Computed values

[DFT (LDA)] Ti4Pb2O9ClF [Cm] (remark: doubtful): electron effective mass = 1.77 m_0
[hybrid DFT (HSE06)] HHgOF [Pmn21]: electron effective mass = 0.33 m_0
[HSE06+D3(BJ)] Ag2TeCl6 [R-3], 2D sheet, 1 monolayer: electron effective mass = 1.05 m_0
[DFT (LDA)] CdK2GeSe2S2 [C2] (remark: doubtful: the result may owe much to the strain of another method's geometry): electron effective mass = 0.24 m_0
[DFT (r2SCAN)] Pb5S3Te2 [R-3m] (remark: doubtful): electron effective mass = 0.18 m_0
[MGGAC] Ca9Te2SeC9 [P-62m] (remark: doubtful): electron effective mass = 1.18 m_0
[DFT (r2SCAN)] MnKCsCl4Br2 [I-4m2]: electron effective mass = 0.69 m_0
[OFR2] ordered HfS0.2Se1.8 [Cm] (remark: doubtful): electron effective mass = 0.51 m_0
[r²SCAN+D3(BJ)] RhInBr6 [C2]: electron effective mass = 1.82 m_0
[PBEsol+D3] Li2KAsBr6 [R-3]: electron effective mass = 0.82 m_0
[GAM] Hf2S3Se [Pm], sheet, 4 layers: electron effective mass = 0.45 m_0
[DFT (r2SCAN)] SrScCuTe3 [Cmcm]: electron effective mass = 0.62 m_0
[DFT (LDA)] Ga2Te5 [C2/m] (remark: doubtful: the gap is so narrow that the bands may be inverted): electron effective mass = 0.35 m_0
[DFT (PBEsol)] NaBC [P-6m2]: electron effective mass = 0.33 m_0
[N12] Sr2Ba2O3 [Cmm2] (remark: doubtful: the gap is so narrow that the bands may be inverted): electron effective mass = 0.28 m_0
[r²SCAN+D3(BJ)] BiSbSeTe2 [Cm]: electron effective mass = 0.18 m_0
[rev-vdW-DF2] MoW3O12 [Cm] (remark: doubtful): electron effective mass = 0.53 m_0
[DFT (PBEsol)] Zn3STe2 [Imm2]: electron effective mass = 0.11 m_0
[DFT (PBEsol)] Zr2Au3AgK4S8 [C2]: electron effective mass = 0.32 m_0
[r²SCAN+D3(BJ)-ATM] NaLiTa2S4 [P-3m1]: electron effective mass = 0.53 m_0
[DFT (r2SCAN)] ordered CuIn0.5Al0.5Te2 [I-4]: electron effective mass = 0.11 m_0
[v2-sregTM] AgBSe2 [P-1], 2D sheet, 2-layer stack: electron effective mass = 0.46 m_0
[DFT (PBEsol)] SrMgO2 [P3121]: electron effective mass = 0.38 m_0
[DFT (LDA)] Rb2ZrCl4Br2 [I4/m]: electron effective mass = 2.35 m_0
[rVV10] In3Ga5Se4S4 [Pm], sheet, 2 layers: electron effective mass = 0.17 m_0
[DFT (LDA)] TiBrCl [Cm] (remark: doubtful): electron effective mass = 1.07 m_0
[HISS] HgP2 [P43212] (remark: doubtful): electron effective mass = 0.22 m_0
[DFT (PBEsol)] Pb6MgS7 [C2/m]: electron effective mass = 0.19 m_0
[HISS] C3NH5Br [P-1], 2D sheet, 1 monolayer (remark: doubtful): electron effective mass = 1.87 m_0
[DFT (LDA)] Ga3In3Se4Te2 [Cm], 2D sheet, 1 monolayer: electron effective mass = 0.15 m_0
[DFT (LDA)] AsSBr [P21/m] (remark: doubtful): electron effective mass = 0.29 m_0
[r²SCAN+rVV10] AlInS3 [Cmc21]: electron effective mass = 0.35 m_0